Hf₀.₂₅Zr₀.₇₅O₂:Sr (Pca2₁, 3.12% cation-site substitution, 1.56% of O sites vacant for charge balance), unstressed, a single quasi-random Zr₂₄Hf₇SrO₆₃ supercell, uniform P reversal in which polar and spacer layers trade places; DFT (PBEsol) (remark: not checked against measurements); switching barrier 48.8 meV per formula unit; energy of the reversed state relative to the start, with the dopants left in place 19.5 meV per formula unit; spontaneous polarization (half the charge switched along c) 49.5 μC/cm²
polar orthorhombic (Pca21) Hf0.5Zr0.5O2 with Ga on 3.12% of the cation sites and P on 3.12% of the cation sites, stress-free, one quasi-random Hf15Zr15GaPO64 cell, uniform polarization reversal with oxygen crossing the cation planes, through Pbcm; DFT (LDA) (remark: not checked against measurements); switching barrier 147.0 meV per formula unit; energy of the reversed state relative to the start, with the dopants left in place 2.9 meV per formula unit; spontaneous polarization (half the charge switched along c) 76.0 μC/cm²